DFT results

Q: What does DFT (PBEsol) give for Ta2O5 [No. 59] ((100)-plane biaxial strain: +2%, cell clamped out of plane)?
A: The energy difference ΔE with respect to the unstrained lattice is 15.21 meV per atom and the ⟨σ_∥⟩ (tension positive) is 8.572 GPa.

Task: estimate the PET-OMAD-S (machine-learned potential) result for SnCd3Se2Te2 [C2/m] (+2% biaxial strain in the (001) plane).
Answer: energy difference ΔE with respect to the unstrained lattice 5.747 meV per atom and ⟨σ_∥⟩ (tension positive) 1.758 GPa

Task: estimate the MACE-MPA-0 (machine-learned potential) result for RuNiBi2 [P-3m1] (-0.8% biaxial strain in the (0001) plane).
Answer: energy difference ΔE with respect to the unstrained lattice 0.984 meV per atom and ⟨σ_∥⟩ (tension positive) -0.980 GPa

Q: What does HSE06 hybrid DFT give for hexagonal Gd2O3 [No. 164] ((0001) in-plane biaxial strain of +1%) (remark: doubtful: it includes the strain energy of another functional's geometry)?
A: The energy difference ΔE with respect to the unstrained lattice is -0.422 meV per atom.

Task: estimate the MEAM (force field) result for Co2FeMn [No. 99] (uniaxial [100] strain of -0.5%).
Answer: energy difference ΔE with respect to the unstrained lattice 0.155 meV per atom and uniaxial stress σ (positive in tension) -0.871 GPa

Q: What does MACE-MPA-0+D3(BJ) (machine-learned potential) give for NbPb2LaO6 [No. 38] ((001) in-plane biaxial strain of -0.75%)?
A: The energy difference ΔE with respect to the unstrained lattice is 0.801 meV per atom and the ⟨σ_∥⟩ (tension positive) is -0.970 GPa.

Q: What does PET-MAD-S 1.6+D3(BJ) (machine-learned potential) give for Janus SnSSe [No. 156] (uniaxial [11-20] strain of +3.6%)?
A: The energy difference ΔE with respect to the unstrained lattice is 8.745 meV per atom and the uniaxial stress σ (positive in tension) is 3.059 GPa.

Task: estimate the PET-OMAD-S+D3(BJ) (machine-learned potential) result for Cd3ZnTe2Se2 [Amm2] (-1.2% uniaxial strain along [001]).
Answer: energy difference ΔE with respect to the unstrained lattice 0.358 meV per atom and uniaxial stress σ (positive in tension) -0.310 GPa